Formula, System, Theory, Result
intermediate in the aqueous cleavage of the Hf-N bond of HfF3-NHHf(OH)3 (a cluster model of the oxidised surface of a nitride of Hf) by H3PO4, "3 further explicit waters, etchant at 1 mol/L, a path on which the metal first binds the new group; at this point: with the bond whole and a new group other than water on the metal", B3LYP-D4/C-PCM, Hf-N bond distance (bond to the leaving group) 2.281 Å
gas-phase protolysis Hf(N(CH3)2)4 + CH3CH(CH3)OH → Hf(CH3CH(CH3)O)(N(CH3)2)3 + HN(CH3)2, -, ωB97X-D3(BJ), "length of the reacting Hf–N bond in the first reactant 2.05 Å; Mayer bond order in reactant 1 of the Hf–N bond involved in the reaction 1.04; Hirshfeld charge of Hf in the first reactant 0.70 e; H–O bond length (reacting bond, second reactant) 0.96 Å; Mayer bond order of the second reactant's reacting hydrogen–oxygen bond 0.98"
the gas-phase protolysis HfCl4 + (CH3)2NNH2 → Hf(CH3N(CH3)NH)Cl3 + HCl, -, ωB97X-D3(BJ), Hf–N internuclear separation for the new bond in the first-listed product 2.00 Å; Mayer bond index for the Hf-N bond formed in the first product 1.40; Hirshfeld charge q(Hf) in the first product 0.62 e; d(H–Cl) of the new bond in the second product 1.28 Å; Mayer bond order of the new H-Cl bond in the second product 0.99
transition state in the aqueous cleavage of the Hf-N bond of HfF3-NH2 (a cluster model of the oxidised surface of a nitride of Hf) by OH⁻, "3 further explicit waters, etchant at 1 mol/L, hydrolysis; at this point: Hf-N breaks", B3LYP-D4/C-PCM, Hf-N bond distance (bond to the leaving group) 2.923 Å; unsigned wavenumber of the imaginary mode 188 cm^-1